Simulation summary

HSE06 + SOC predicts that BaAg2ZrS4 (No. 23) has a 900 K conductivity-to-relaxation-time ratio (undoped) of 0.00028 ×10¹⁸ per Ω m s.
HSE06 + SOC predicts that NaCdAs (No. 62) has a σaa/τ at zero doping and T = 300 K of 0.044 ×10¹⁸ per Ω m s, a σaa/τ at zero doping and T = 600 K of 0.41 ×10¹⁸ per Ω m s, a σaa/τ at zero doping and T = 900 K of 1.1 ×10¹⁸ per Ω m s, an undoped conductivity σ along lattice vector b divided by scattering time τ at room temperature of 0.056 ×10¹⁸ per Ω m s, an undoped conductivity σ along lattice vector b divided by scattering time τ at 600 K of 0.54 ×10¹⁸ per Ω m s and an undoped conductivity σ along lattice vector b divided by scattering time τ at 900 K of 1.4 ×10¹⁸ per Ω m s.
r²SCAN + SOC gives ScGeSe3 (No. 36) (remark: The undoped crystal's own electrons and holes change the coefficient by 10 μV/K or more up to 10²¹ per cm³ at 300 K, up to 10²¹ at 600 K and up to 10²¹ at 900 K, and the second set's often at heavier doping and lower temperature too. Those values, of which some even have their sign reversed, hang on the overlap, and on giving electrons and holes the same relaxation time. r2SCAN can close a real gap. HSE06 gives these bands no gap) a σaa/τ at zero doping and T = 300 K of 120 ×10¹⁸ per Ω m s, a σaa/τ at zero doping and T = 600 K of 120 ×10¹⁸ per Ω m s, a σaa/τ at zero doping and T = 900 K of 120 ×10¹⁸ per Ω m s, an undoped conductivity σ along lattice vector b divided by scattering time τ at room temperature of 7.7 ×10¹⁸ per Ω m s, an undoped conductivity σ along lattice vector b divided by scattering time τ at 600 K of 7.8 ×10¹⁸ per Ω m s and an undoped conductivity σ along lattice vector b divided by scattering time τ at 900 K of 8.1 ×10¹⁸ per Ω m s.
r²SCAN + SOC predicts that CaCu2Ge2 (No. 139) (remark: The undoped crystal's own electrons and holes change the coefficient by 10 μV/K or more up to 10²¹ per cm³ at 300 K, up to 10²¹ at 600 K and up to 10²¹ at 900 K, and the second set's often at heavier doping and lower temperature too. Those values hang on the overlap, and on giving electrons and holes the same relaxation time. r2SCAN can close a real gap) has a σaa/τ at zero doping and T = 300 K of 610 ×10¹⁸ per Ω m s, a σaa/τ at zero doping and T = 600 K of 610 ×10¹⁸ per Ω m s, a σaa/τ at zero doping and T = 900 K of 610 ×10¹⁸ per Ω m s, an undoped electrical conductivity over relaxation time along the c axis at room temperature of 970 ×10¹⁸ per Ω m s, an undoped electrical conductivity over relaxation time along the c axis at 600 K of 960 ×10¹⁸ per Ω m s and an undoped electrical conductivity over relaxation time along the c axis at 900 K of 950 ×10¹⁸ per Ω m s.
r²SCAN + SOC gives Bi2Sn3Te2S4 (No. 166) (remark: The undoped crystal's own electrons and holes change the coefficient by 10 μV/K or more up to 10¹⁹ per cm³ at 300 K, up to 10²⁰ at 600 K and up to 10²⁰ at 900 K, and the second set's often at heavier doping and lower temperature too. Those values hang on the gap, and on giving electrons and holes the same relaxation time. r2SCAN usually makes a gap too narrow. HSE06 gives these bands a gap of 0.12 eV) a σaa/τ at zero doping and T = 300 K of 0.87 ×10¹⁸ per Ω m s, a σaa/τ at zero doping and T = 600 K of 3.4 ×10¹⁸ per Ω m s and a σaa/τ at zero doping and T = 900 K of 6.8 ×10¹⁸ per Ω m s.
r²SCAN + SOC gives Sr3Ca3As4P2 (No. 189) (remark: The undoped crystal's own electrons and holes change the coefficient by 10 μV/K or more up to 10¹⁹ per cm³ at 600 K and up to 10²⁰ at 900 K, and the second set's often at heavier doping and lower temperature too. Those values, of which some even have their sign reversed, hang on the gap, and on giving electrons and holes the same relaxation time. r2SCAN usually makes a gap too narrow. HSE06 gives these bands a gap of 0.65 eV) a 300 K conductivity-to-relaxation-time ratio (undoped) of 0.0022 ×10¹⁸ per Ω m s, a 600 K conductivity-to-relaxation-time ratio (undoped) of 0.19 ×10¹⁸ per Ω m s and a 900 K conductivity-to-relaxation-time ratio (undoped) of 1.1 ×10¹⁸ per Ω m s.
r²SCAN + SOC predicts that Mg2TiIr5B2 (No. 127) (remark: The undoped crystal's own electrons and holes change the coefficient by 10 μV/K or more up to 10²¹ per cm³ at 300 K, up to 10²¹ at 600 K and up to 10²¹ at 900 K, and the second set's often at heavier doping and lower temperature too. Those values hang on the overlap, and on giving electrons and holes the same relaxation time. r2SCAN can close a real gap) has a σaa/τ at zero doping and T = 300 K of 120 ×10¹⁸ per Ω m s, a σaa/τ at zero doping and T = 600 K of 120 ×10¹⁸ per Ω m s, a σaa/τ at zero doping and T = 900 K of 120 ×10¹⁸ per Ω m s, an undoped electrical conductivity over relaxation time along the c axis at room temperature of 360 ×10¹⁸ per Ω m s, an undoped electrical conductivity over relaxation time along the c axis at 600 K of 360 ×10¹⁸ per Ω m s and an undoped electrical conductivity over relaxation time along the c axis at 900 K of 360 ×10¹⁸ per Ω m s.
r²SCAN + SOC predicts that TlYS2 (No. 166) has a σaa/τ at zero doping and T = 900 K of 0.00024 ×10¹⁸ per Ω m s and an undoped electrical conductivity over relaxation time along the c axis at 900 K of 0.00053 ×10¹⁸ per Ω m s.
r²SCAN + SOC gives Bi2MgTe4 (No. 166) (remark: The undoped crystal's own electrons and holes change the coefficient by 10 μV/K or more up to 10¹⁸ per cm³ at 300 K, up to 10¹⁹ at 600 K and up to 10²⁰ at 900 K, and the second set's often at heavier doping and lower temperature too. Those values, of which some even have their sign reversed, hang on the gap, and on giving electrons and holes the same relaxation time. r2SCAN usually makes a gap too narrow. HSE06 gives these bands a gap of 0.16 eV) a σaa/τ at zero doping and T = 300 K of 0.14 ×10¹⁸ per Ω m s, a σaa/τ at zero doping and T = 600 K of 0.89 ×10¹⁸ per Ω m s, a σaa/τ at zero doping and T = 900 K of 2.1 ×10¹⁸ per Ω m s, an undoped electrical conductivity over relaxation time along the c axis at room temperature of 0.021 ×10¹⁸ per Ω m s, an undoped electrical conductivity over relaxation time along the c axis at 600 K of 0.12 ×10¹⁸ per Ω m s and an undoped electrical conductivity over relaxation time along the c axis at 900 K of 0.28 ×10¹⁸ per Ω m s.
r²SCAN + SOC gives ScNbNi2Sn2 (No. 160) (remark: The undoped crystal's own electrons and holes change the coefficient by 10 μV/K or more up to 10¹⁹ per cm³ at 600 K and up to 10²⁰ at 900 K, and the second set's often at heavier doping and lower temperature too. Those values, of which some even have their sign reversed, hang on the gap, and on giving electrons and holes the same relaxation time. HSE06 gives these bands a gap of 0.60 eV) a σaa/τ at zero doping and T = 300 K of 0.00032 ×10¹⁸ per Ω m s, a σaa/τ at zero doping and T = 600 K of 0.13 ×10¹⁸ per Ω m s, a σaa/τ at zero doping and T = 900 K of 1.1 ×10¹⁸ per Ω m s, an undoped electrical conductivity over relaxation time along the c axis at room temperature of 0.00019 ×10¹⁸ per Ω m s, an undoped electrical conductivity over relaxation time along the c axis at 600 K of 0.072 ×10¹⁸ per Ω m s and an undoped electrical conductivity over relaxation time along the c axis at 900 K of 0.64 ×10¹⁸ per Ω m s.
r²SCAN + SOC gives Bi2Ge2S5 (P-3m1) (remark: The undoped crystal's own electrons and holes change the coefficient by 10 μV/K or more up to 10¹⁹ per cm³ at 600 K and up to 10²⁰ at 900 K, and the second set's often at heavier doping and lower temperature too. Those values hang on the gap, and on giving electrons and holes the same relaxation time. r2SCAN usually makes a gap too narrow. HSE06 gives these bands a gap of 0.62 eV) a 300 K conductivity-to-relaxation-time ratio (undoped) of 0.0011 ×10¹⁸ per Ω m s, a 600 K conductivity-to-relaxation-time ratio (undoped) of 0.14 ×10¹⁸ per Ω m s and a 900 K conductivity-to-relaxation-time ratio (undoped) of 0.85 ×10¹⁸ per Ω m s.
r²SCAN + SOC predicts that Bi2Ge2Se5 (P-3m1) (remark: The undoped crystal's own electrons and holes change the coefficient by 10 μV/K or more up to 10¹⁹ per cm³ at 600 K and up to 10²⁰ at 900 K, and the second set's often at heavier doping and lower temperature too. Those values hang on the gap, and on giving electrons and holes the same relaxation time. r2SCAN usually makes a gap too narrow. HSE06 gives these bands a gap of 0.39 eV) has a σaa/τ at zero doping and T = 300 K of 0.011 ×10¹⁸ per Ω m s, a σaa/τ at zero doping and T = 600 K of 0.42 ×10¹⁸ per Ω m s, a σaa/τ at zero doping and T = 900 K of 1.9 ×10¹⁸ per Ω m s, an undoped electrical conductivity over relaxation time along the c axis at room temperature of 0.0066 ×10¹⁸ per Ω m s, an undoped electrical conductivity over relaxation time along the c axis at 600 K of 0.24 ×10¹⁸ per Ω m s and an undoped electrical conductivity over relaxation time along the c axis at 900 K of 0.93 ×10¹⁸ per Ω m s.
r²SCAN + SOC predicts that Ba5P4 (Cmce) (remark: The undoped crystal's own electrons and holes change the coefficient by 10 μV/K or more up to 10¹⁸ per cm³ at 900 K, and the second set's often at heavier doping and lower temperature too. Those values hang on the gap, and on giving electrons and holes the same relaxation time. r2SCAN usually makes a gap too narrow. HSE06 gives these bands a gap of 1.52 eV) has a 600 K conductivity-to-relaxation-time ratio (undoped) of 0.00021 ×10¹⁸ per Ω m s and a 900 K conductivity-to-relaxation-time ratio (undoped) of 0.013 ×10¹⁸ per Ω m s.
r²SCAN + SOC gives CuPtAsS2 (Cmc21) (remark: The undoped crystal's own electrons and holes change the coefficient by 10 μV/K or more up to 10²⁰ per cm³ at 300 K, up to 10²⁰ at 600 K and up to 10²¹ at 900 K, and the second set's often at heavier doping and lower temperature too. Those values, of which some even have their sign reversed, hang on the overlap, and on giving electrons and holes the same relaxation time. r2SCAN can close a real gap. HSE06 gives these bands a gap of 0.43 eV) an undoped electrical conductivity over relaxation time along the c axis at room temperature of 4.8 ×10¹⁸ per Ω m s, an undoped electrical conductivity over relaxation time along the c axis at 600 K of 6.4 ×10¹⁸ per Ω m s and an undoped electrical conductivity over relaxation time along the c axis at 900 K of 9.1 ×10¹⁸ per Ω m s.
HSE06 + SOC gives Sr3BN3 (P4/mmm) a 900 K conductivity-to-relaxation-time ratio (undoped) of 0.0022 ×10¹⁸ per Ω m s.
HSE06 + SOC predicts that YP7 (No. 14) has a 600 K conductivity-to-relaxation-time ratio (undoped) of 0.00020 ×10¹⁸ per Ω m s and a 900 K conductivity-to-relaxation-time ratio (undoped) of 0.013 ×10¹⁸ per Ω m s.
r²SCAN + SOC gives HfAuGa (No. 187) (remark: The undoped crystal's own electrons and holes change the coefficient by 10 μV/K or more up to 10²¹ per cm³ at 300 K, up to 10²¹ at 600 K and up to 10²¹ at 900 K, and the second set's often at heavier doping and lower temperature too. Those values, of which some even have their sign reversed, hang on the overlap, and on giving electrons and holes the same relaxation time. HSE06 gives these bands no gap) a σaa/τ at zero doping and T = 300 K of 120 ×10¹⁸ per Ω m s, a σaa/τ at zero doping and T = 600 K of 120 ×10¹⁸ per Ω m s, a σaa/τ at zero doping and T = 900 K of 130 ×10¹⁸ per Ω m s, an undoped electrical conductivity over relaxation time along the c axis at room temperature of 82 ×10¹⁸ per Ω m s, an undoped electrical conductivity over relaxation time along the c axis at 600 K of 83 ×10¹⁸ per Ω m s and an undoped electrical conductivity over relaxation time along the c axis at 900 K of 85 ×10¹⁸ per Ω m s.
r²SCAN + SOC gives BaLaCuTeSe2 (No. 63) (remark: The undoped crystal's own electrons and holes change the coefficient by 10 μV/K or more up to 10¹⁸ per cm³ at 900 K, and the second set's often at heavier doping and lower temperature too. Those values hang on the gap, and on giving electrons and holes the same relaxation time. r2SCAN usually makes a gap too narrow. HSE06 gives these bands a gap of 1.56 eV) a σaa/τ at zero doping and T = 600 K of 7.8e-05 ×10¹⁸ per Ω m s, a σaa/τ at zero doping and T = 900 K of 0.0067 ×10¹⁸ per Ω m s, an undoped conductivity σ along lattice vector b divided by scattering time τ at 600 K of 1.9e-05 ×10¹⁸ per Ω m s, an undoped conductivity σ along lattice vector b divided by scattering time τ at 900 K of 0.0017 ×10¹⁸ per Ω m s, an undoped electrical conductivity over relaxation time along the c axis at 600 K of 3.2e-05 ×10¹⁸ per Ω m s and an undoped electrical conductivity over relaxation time along the c axis at 900 K of 0.0028 ×10¹⁸ per Ω m s.
r²SCAN + SOC predicts that YSc2In3Se6 (No. 12) (remark: The undoped crystal's own electrons and holes change the coefficient by 10 μV/K or more up to 10¹⁸ per cm³ at 600 K and up to 10¹⁹ at 900 K, and the second set's often at heavier doping and lower temperature too. Those values hang on the gap, and on giving electrons and holes the same relaxation time. r2SCAN usually makes a gap too narrow) has an intrinsic conductivity normalised by the scattering time τ along the axis of highest σ at room temperature of 0.00075 ×10¹⁸ per Ω m s, an intrinsic conductivity normalised by the scattering time τ along the axis of highest σ at 600 K of 0.18 ×10¹⁸ per Ω m s, an intrinsic conductivity normalised by the scattering time τ along the axis of highest σ at 900 K of 1.3 ×10¹⁸ per Ω m s, a σ/τ (no doping, second principal direction, T = 300 K) of 0.00034 ×10¹⁸ per Ω m s, a σ/τ (no doping, second principal direction, T = 600 K) of 0.081 ×10¹⁸ per Ω m s and a σ/τ (no doping, second principal direction, T = 900 K) of 0.60 ×10¹⁸ per Ω m s.
r²SCAN + SOC predicts that Fe(C4H4N8)(SCN)2·2H2O (No. 2) (remark: The undoped crystal's own electrons and holes change the coefficient by 10 μV/K or more up to 10¹⁹ per cm³ at 600 K and up to 10²⁰ at 900 K, and the second set's often at heavier doping and lower temperature too. Those values, of which some even have their sign reversed, hang on the gap, and on giving electrons and holes the same relaxation time. r2SCAN usually makes a gap too narrow. HSE06 gives these bands a gap of 1.83 eV; The holes are so heavy that they may hop rather than move in bands, which the calculation assumes) has an intrinsic conductivity normalised by the scattering time τ along the axis of highest σ at 600 K of 0.018 ×10¹⁸ per Ω m s, an intrinsic conductivity normalised by the scattering time τ along the axis of highest σ at 900 K of 0.17 ×10¹⁸ per Ω m s, a σ/τ (no doping, second principal direction, T = 600 K) of 0.014 ×10¹⁸ per Ω m s, a σ/τ (no doping, second principal direction, T = 900 K) of 0.14 ×10¹⁸ per Ω m s, an undoped σ/τ along the least conducting axis at 600 K of 0.0047 ×10¹⁸ per Ω m s and an undoped σ/τ along the least conducting axis at 900 K of 0.045 ×10¹⁸ per Ω m s.
HSE06 + SOC gives ScAuSi (P-6m2) a 300 K conductivity-to-relaxation-time ratio (undoped) of 43 ×10¹⁸ per Ω m s, a 600 K conductivity-to-relaxation-time ratio (undoped) of 46 ×10¹⁸ per Ω m s and a 900 K conductivity-to-relaxation-time ratio (undoped) of 51 ×10¹⁸ per Ω m s.
r²SCAN + SOC gives Ba5ZrN4F2 (Amm2) (remark: The undoped crystal's own electrons and holes change the coefficient by 10 μV/K or more up to 10¹⁸ per cm³ at 900 K, and the second set's often at heavier doping and lower temperature too. Those values hang on the gap, and on giving electrons and holes the same relaxation time. r2SCAN usually makes a gap too narrow. HSE06 gives these bands a gap of 1.81 eV) a 900 K conductivity-to-relaxation-time ratio (undoped) of 0.0028 ×10¹⁸ per Ω m s.
HSE06 + SOC gives BaAuScSe3 (No. 11) a 600 K conductivity-to-relaxation-time ratio (undoped) of 0.0013 ×10¹⁸ per Ω m s and a 900 K conductivity-to-relaxation-time ratio (undoped) of 0.034 ×10¹⁸ per Ω m s.
HSE06 + SOC predicts that ordered Hf0.5Ti0.5Se2 (No. 10) has an undoped σ/τ along the least conducting axis at room temperature of 0.0019 ×10¹⁸ per Ω m s, an undoped σ/τ along the least conducting axis at 600 K of 0.10 ×10¹⁸ per Ω m s and an undoped σ/τ along the least conducting axis at 900 K of 0.60 ×10¹⁸ per Ω m s.